Calculated properties

Q: What does DFT-PBEsol give for SnSi3 in Pmmn?
A: The calculated band gap is 0.20 eV.

Q: What does vdW-DF-C09 give for C2H8N4O3 in P21/c (at 1.5 GPa) (remark: doubtful)?
A: The directionally averaged hole effective mass (harmonic mean) is 3.266 m_e.

Task: estimate the rSCAN result for PdPt2Si4 in R-3m.
Answer: calculated band gap 0.00 eV

Task: estimate the hybrid DFT (HSE06) result for monoclinic La4SnAsTe2 in P2/m (using the La4GeAsTe2 cell parameters).
Answer: electronic density of states near the Fermi level (within about 0.2 eV) 0.287 states/eV per atom

Task: estimate the DFT-PBEsol result for monoclinic Rb2CaSn2Se4 in C2/m.
Answer: volume 31.0 Å³/atom

Q: What does MACE-MPA-0 (machine-learned potential) give for monoclinic Na2PdO3 in C2/m?
A: The G_Hill is 51.51 GPa, the VRH Young's modulus is 129.0 GPa, the ν_VRH is 0.252, the vL (polycrystal) is 5.717 km s⁻¹, the vt (polycrystal) is 3.291 km s⁻¹ and the Debye temperature from elastic constants is 479.8 K.

Task: estimate the HISS result for infinite-layer SrCuO2 in P4/mmm (+0.75% uniaxial strain along [001]).
Answer: electronic density of states near the Fermi level (within about 0.2 eV) 0.134 states/eV per atom, strain energy per atom 0.424 meV atom⁻¹ and uniaxial stress (+ tensile, − compressive) 1.339 GPa

Q: What does HSE06+D3 give for tetragonal Mg3Sn2ZnO6 in P4mm?
A: The a-axis lattice constant is 3.892 Å, the cell parameter along the c axis is 12.93 Å, the mass per unit volume is 3.999 g/cm³, the mean NN distance is 2.022 Å, the distance from oxygen to the closest atom in its first coordination shell is 1.948 Å and the d_max from O to its first coordination shell is 2.215 Å.

Q: What does r2SCAN+rVV10 give for rhombohedral SrCdS2O8 in R-3 (using the SrMgS2O8 cell parameters) (remark: doubtful)?
A: The directionally averaged hole effective mass (harmonic mean) is 2.835 m_e.

Task: estimate the MACE-MPA-0 (machine-learned potential) result for Nb2C in P-3m1 (+2% biaxial strain in the (11-20) plane).
Answer: volume 14.4 Å³/atom

Task: estimate the SevenNet-l3i5+D3(BJ) (machine-learned potential) result for triclinic C10H8N2O2Se in P-1.
Answer: formation energy per atom -0.07 eV atom⁻¹

Task: estimate the hybrid DFT (HSE06) result for monoclinic MnRuBr6 in C2/m (biaxial ε∥ = -2.4%, (010) plane).
Answer: max. atomic spin moment ms 4.502 Bohr magnetons